{"compound": "Ca2In2S5", "space_group": "P-3m1, No. 164", "system": "-0.8% (0001) biaxial strain", "method": "r²SCAN+D3(BJ)", "remark": "without LO-TO splitting", "highest optical phonon frequency at Γ [cm-1]": 426}
{"compound": "ordered Cd0.8Hg0.2S0.8Te0.2", "space_group": "Imm2, No. 44", "method": "r²SCAN", "remark": "without LO-TO splitting", "highest optical phonon frequency at Γ [cm-1]": 273}
{"compound": "LaO9Sc5", "space_group": "Cm, No. 8", "system": "uniaxial strain ∥ [010]: -1.6%", "method": "r²SCAN", "volume [A^3/atom]": 11.9}
{"compound": "GeInSSb", "space_group": "P3m1, No. 156", "method": "rev-vdW-DF2", "remark": "doubtful: the gap is so narrow that the bands may be inverted", "me* [m_0]": 0.21}
{"compound": "AgPN2", "space_group": "I-42d", "method": "GGA-PBEsol", "Debye temperature ΘD from the average sound velocity [K]": 543.3}
{"compound": "ordered Hg0.5Zn0.5S", "space_group": "Pna21, No. 33", "system": "+1% (001) biaxial strain", "method": "DD-r²SCANH", "calculated electronic band gap [eV]": 1.96}
{"compound": "MgPb3S2Se2", "space_group": "R3m, No. 160", "method": "PET-OMat-S (machine-learned potential)", "stiffness matrix element C44 [GPa]": 35.94, "νH": 0.282, "longitudinal wave velocity of the polycrystalline aggregate [km s⁻¹]": 3.477, "transverse elastic wave velocity in the polycrystal [km s⁻¹]": 1.917, "Debye temperature ΘD from the average sound velocity [K]": 214.3}
{"compound": "Y2NiPtC", "space_group": "P4/mmm", "method": "GGA-PBEsol", "remark": "without LO-TO splitting", "highest optical phonon frequency at Γ [cm-1]": 861}
{"compound": "Ga2O4Sr", "space_group": "C2, No. 5", "method": "r²SCAN+D3(BJ)", "directionally averaged hole effective mass (harmonic mean) [m_0]": 1.313}
{"compound": "Cd4SSe3", "space_group": "R-3m", "method": "r²SCAN", "remark": "without LO-TO splitting", "highest optical phonon frequency at Γ [cm-1]": 238}
{"compound": "Al2C4Mo3V3", "space_group": "P3m1, No. 156", "method": "r²SCAN", "E_form [eV/atom]": -0.33}
{"compound": "Mg2NiPd", "space_group": "Fm-3m", "method": "optPBE-vdW", "E_form [eV/atom]": -0.46}
{"compound": "NaFe2IO6", "space_group": "R3", "method": "MVS", "magnetization M [Bohr magnetons per atom]": 0.00}
{"compound": "BCHfZr", "space_group": "P4/mmm, No. 123", "method": "GGA-PBEsol", "incompressibility [GPa]": 207}
{"compound": "Au2Br6Sn", "space_group": "R-3, No. 148", "system": "at p = 4 GPa", "method": "rVV10", "remark": "without LO-TO splitting", "highest optical phonon frequency at Γ [cm-1]": 200}
{"compound": "MgO3Ti", "space_group": "Cmc21, No. 36", "method": "r²SCAN+D3(BJ)", "calculated smallest direct gap [eV]": 2.918, "expt.": "MgO3Ti (geikielite, R-3): band gap 3.7 eV"}
{"compound": "Br6K3Lu", "space_group": "R3, No. 146", "method": "GGA-PBEsol", "volume [A^3/atom]": 36.5}
{"compound": "AlLiTe2", "space_group": "P3m1, No. 156", "method": "HSE03", "calculated electronic band gap [eV]": 1.07}
{"compound": "LiBiOSe", "space_group": "P4/nmm", "system": "-1.5% biaxial strain in the (001) plane", "method": "GGA-PBEsol", "volume [A^3/atom]": 17.1}
{"compound": "ordered CaSnSb0.5P0.5", "space_group": "P4mm, No. 99", "method": "GGA-PBEsol", "volume [A^3/atom]": 27.8}
{"compound": "ordered Ba0.25Sr0.75O", "space_group": "Pm-3m, No. 221", "method": "rigid-ion Morse (force field)", "ΔE_mix vs. Fm-3m BaO and Fm-3m SrO [meV atom⁻¹]": 31.22}
{"compound": "Cl2HK", "space_group": "I4/mcm, No. 140", "method": "GGA-PBEsol", "average high-frequency dielectric constant": 2.603, "mean long-wavelength refractive index": 1.613, "signed birefringence (nε − nω)": -0.141}
{"compound": "InPt5", "space_group": "P-62m, No. 189", "method": "r²SCAN", "a-axis lattice constant [Å]": 4.877, "unit-cell edge length c [Å]": 4.655, "ρ_calc [g/cc]": 18.88, "mean NN distance [Å]": 2.792}
{"compound": "HfVB4", "space_group": "Pmmm", "system": "1 + 1 superlattice", "method": "DFT-LDA", "volume [A^3/atom]": 8.6}
{"compound": "Cu2S2SiTe", "space_group": "Imm2, No. 44", "system": "at p = 4 GPa", "method": "PET-OMat-S+D3(BJ) (machine-learned potential)", "volume [A^3/atom]": 18.7}
{"compound": "NiPtRu2", "space_group": "Cmmm, No. 65", "system": "+1.6% (100) biaxial strain", "method": "AM05", "volume [A^3/atom]": 13.3}
{"compound": "BrOY", "space_group": "P4/nmm, No. 129", "method": "GW (G0W0 from r²SCAN)", "calculated smallest direct gap [eV]": 6.688}
{"compound": "Al2In2N3P", "space_group": "Pmm2, No. 25", "method": "HSE", "lowest zone-center optical phonon frequency (negative if imaginary) [cm-1]": 84.89}
{"compound": "PScZr", "space_group": "P4/nmm, No. 129", "method": "HSEsol+SOC", "density of states within about 0.2 eV of the Fermi energy [states/eV per atom]": 0.694}
{"compound": "Br5ILi2Te", "space_group": "Cm, No. 8", "method": "HSE06+D3", "distance from iodine to the closest atom in its first coordination shell [Å]": 2.841, "d_max from I to its first coordination shell [Å]": 3.040}
{"compound": "InAt3", "space_group": "C2/m", "method": "BEEF-vdW", "calculated electronic band gap [eV]": 0.95}
{"compound": "akimotoite (MgO3Si)", "system": "uniaxial strain ∥ [1-100]: +0.75%", "method": "GGA-PBEsol", "static dielectric constant": 9.8, "expt.": "unstrained MgO3Si (phase not stated): static permittivity 6 (ceramic, at 1 MHz)"}